Simulation summary

Calculations on GeSi2C2Sn in Imm2 (+1.5% biaxial strain in the (010) plane) with DFT (r2SCAN) yield a d$_{max}$ from Sn to its first coordination shell of 2.393 Å and an ε$_⊥$ (normal to the (010) plane) of -1.276 %. Calculations on alpha-SnSe in Pnma (-1.2% biaxial strain in the (100) plane) with rev-vdW-DF2 yield a d$_{max}$ from Sn to its first coordination shell of 2.828 Å and an ε$_⊥$ (normal to the (100) plane) of 0.519 %. With DFT (PBEsol), we obtain for ordered Sn$_{0.1}$Ge$_{0.9}$ in Imm2, no. 44 (at 4 GPa) a d$_{max}$ from Sn to its first coordination shell of 2.584 Å and a relative change in volume ΔV/V$_0$ of -5.331 %. With DFT (PBEsol), we obtain for Ag$_3$Cu$_3$Sn$_2$ in Pm, no. 6 (+1.5% biaxial strain in the (001) plane) a d$_{max}$ from Sn to its first coordination shell of 3.032 Å and an ε$_⊥$ (normal to the (001) plane) of -1.299 %. With DFT (r2SCAN), we obtain for Cu2CdSnO4 in C2/m (-1.5% biaxial strain in the (001) plane) a d$_{max}$ from Sn to its first coordination shell of 2.104 Å and an ε$_⊥$ (normal to the (001) plane) of 1.636 %. With DFT (PBE), we obtain for InGaSnO$_5$ in P2/m, no. 10 (-1.5% biaxial strain in the (001) plane) a d$_{max}$ from Sn to its first coordination shell of 2.161 Å and an ε$_⊥$ (normal to the (001) plane) of 1.529 %. With DFT (PBE), we obtain for SnSi2O6 in C222 (at 10 GPa) a d$_{max}$ from Sn to its first coordination shell of 1.935 Å and a relative change in volume ΔV/V$_0$ of -15.93 %. With DFT (PBE), we obtain for ordered Sn$_{0.75}$Ge$_{0.25}$O$_2$ in Cmmm, no. 65 a d$_{max}$ from Sn to its first coordination shell of 2.103 Å. With DFT (PBE), we obtain for Ni2CuSn in Amm2 a d$_{max}$ from Sn to its first coordination shell of 2.735 Å. Calculations on HfSnO$_4$ in Cmmm, no. 65 with DFT (PBEsol) yield a d$_{max}$ from Sn to its first coordination shell of 2.080 Å. Calculations on ordered Sn$_{0.4}$Si$_{0.1}$Ge$_{0.5}$ in Imm2, no. 44 with DFT (r2SCAN) yield a d$_{max}$ from Sn to its first coordination shell of 2.776 Å. With DFT (PBE), we obtain for SnGeO4 in Cmmm (+3% uniaxial strain along [001]) a d$_{max}$ from Sn to its first coordination shell of 2.088 Å and an average strain perpendicular to the loading direction of -1.036 %. Calculations on Sn$_2$Cd$_2$SeTe$_3$ in Pmm2, no. 25 (+1.2% uniaxial strain along [001]) with rev-vdW-DF2 yield a d$_{max}$ from Sn to its first coordination shell of 3.257 Å and an average strain perpendicular to the loading direction of -0.324 %. Calculations on ordered Si$_{0.5}$Ge$_{0.375}$Sn$_{0.125}$ in Pm, no. 6 (-1.5% biaxial strain in the (100) plane) with DFT (PBE) yield a d$_{max}$ from Sn to its first coordination shell of 2.637 Å and an ε$_⊥$ (normal to the (100) plane) of 0.528 %. Calculations on Sn$_2$WMoS$_8$ in Pmm2, no. 25 (-4.5% biaxial strain in the (100) plane) with rVV10 yield a d$_{max}$ from Sn to its first coordination shell of 2.723 Å and an ε$_⊥$ (normal to the (100) plane) of 2.118 %. Calculations on ordered Sn$_{0.75}$Ge$_{0.25}$Se in Pm, no. 6 (+1% biaxial strain in the (001) plane) with r2SCAN+rVV10 yield a d$_{max}$ from Sn to its first coordination shell of 2.794 Å and an ε$_⊥$ (normal to the (001) plane) of -0.552 %. With DFT (PBE), we obtain for Mg$_4$SnGeSi$_2$N$_8$ in P1, no. 1 (+1.5% uniaxial strain along [100]) a d$_{max}$ from Sn to its first coordination shell of 2.087 Å and an average strain perpendicular to the loading direction of -0.324 %. With DFT (PBE), we obtain for Ni$_3$Sn$_2$Sb$_2$ in C2/m, no. 12 (+2% biaxial strain in the (001) plane) a d$_{max}$ from Sn to its first coordination shell of 3.004 Å and an ε$_⊥$ (normal to the (001) plane) of -1.802 %. With DFT (PBEsol), we obtain for HfSn$_2$SiO$_8$ in Cmmm, no. 65 a d$_{max}$ from Sn to its first coordination shell of 2.076 Å. With DFT (PBEsol), we obtain for NiSn in Pnma, no. 62 (-2.25% uniaxial strain along [001]) a d$_{max}$ from Sn to its first coordination shell of 2.672 Å and an average strain perpendicular to the loading direction of 0.760 %. Calculations on SnPtS$_4$ in P2/m, no. 10 (+1% biaxial strain in the (100) plane) with PBE+D3(BJ) yield a d$_{max}$ from Sn to its first coordination shell of 2.590 Å and an ε$_⊥$ (normal to the (100) plane) of -1.534 %. With DFT (r2SCAN), we obtain for SnSi$_{11}$ in Cm, no. 8 (at 8 GPa) a d$_{max}$ from Sn to its first coordination shell of 2.497 Å and a relative change in volume ΔV/V$_0$ of -8.313 %. With DFT (r2SCAN), we obtain for ordered PdSn$_{0.5}$Ge$_{0.5}$ in Pmn2$_1$, no. 31 (-3% uniaxial strain along [100]) a d$_{max}$ from Sn to its first coordination shell of 3.126 Å and an average strain perpendicular to the loading direction of 1.268 %. Calculations on Sn2FeNbO6 in Pmm2 (+1.6% uniaxial strain along [010]) with rev-vdW-DF2 yield a d$_{max}$ from Sn to its first coordination shell of 2.668 Å and an average strain perpendicular to the loading direction of -0.709 %. Calculations on AuCuPb4Sn4 in C2 (+2% biaxial strain in the (001) plane) with DFT (PBE) yield a d$_{max}$ from Sn to its first coordination shell of 3.538 Å and an ε$_⊥$ (normal to the (001) plane) of -1.883 %. Calculations on Sn4AsF4Cl in Cm (+2% biaxial strain in the (010) plane) with rev-vdW-DF2 yield a d$_{max}$ from Sn to its first coordination shell of 2.953 Å and an ε$_⊥$ (normal to the (010) plane) of -1.037 %. Calculations on SnSi$_4$CGe$_4$ in Cm, no. 8 (-0.8% biaxial strain in the (001) plane) with DFT (r2SCAN) yield a d$_{max}$ from Sn to its first coordination shell of 2.234 Å and an ε$_⊥$ (normal to the (001) plane) of 0.479 %. With DFT (r2SCAN), we obtain for Si$_3$Ge$_2$Sn in Imm2, no. 44 (+2.4% biaxial strain in the (001) plane) a d$_{max}$ from Sn to its first coordination shell of 2.610 Å and an ε$_⊥$ (normal to the (001) plane) of -1.811 %. With DFT (r2SCAN), we obtain for Ag$_2$InSn in Cmmm, no. 65 (+2% biaxial strain in the (010) plane) a d$_{max}$ from Sn to its first coordination shell of 3.218 Å and an ε$_⊥$ (normal to the (010) plane) of -1.913 %. With DFT (r2SCAN), we obtain for ordered Sn$_{0.5}$Ge$_{0.4}$Si$_{0.1}$ in Cm, no. 8 (+1% uniaxial strain along [010]) a d$_{max}$ from Sn to its first coordination shell of 2.834 Å and an average strain perpendicular to the loading direction of -0.218 %. With DFT (PBE), we obtain for SnGe$_5$ in C2/m, no. 12 (+0.5% biaxial strain in the (001) plane) a d$_{max}$ from Sn to its first coordination shell of 2.684 Å and an ε$_⊥$ (normal to the (001) plane) of -0.321 %. With rev-vdW-DF2, we obtain for Sn$_2$OH$_2$ in C2/m, no. 12 (+0.75% biaxial strain in the (010) plane) a d$_{max}$ from Sn to its first coordination shell of 2.190 Å and an ε$_⊥$ (normal to the (010) plane) of -0.051 %.